{"formula": "Ba2Ho(BO3)2Cl", "sg": "P21/m", "xc": "r2SCAN+rVV10", "mass density [g/cc]": 5.24, "ΔE vs. competing phases [meV per atom]": -9}
{"formula": "BiTe", "sg": "P-3m1", "xc": "DFT-LDA", "mass density [g/cc]": 8.53, "ΔE vs. competing phases [meV per atom]": 0, "total density of states (TDOS) at EF [per eV per atom]": 0.02, "expt.": "density = 8.16 g/cm³ (tsumoite, natural mineral, directly measured)"}
{"formula": "PrCoAl4", "sg": "Pmma, No. 51", "xc": "r2SCAN meta-GGA", "mass density [g/cc]": 4.80, "ΔE vs. competing phases [meV per atom]": 3, "total density of states (TDOS) at EF [per eV per atom]": 0.24}
{"formula": "DyRe2", "sg": "P63/mmc", "xc": "r2SCAN meta-GGA", "mass density [g/cc]": 16.03, "total density of states (TDOS) at EF [per eV per atom]": 0.69}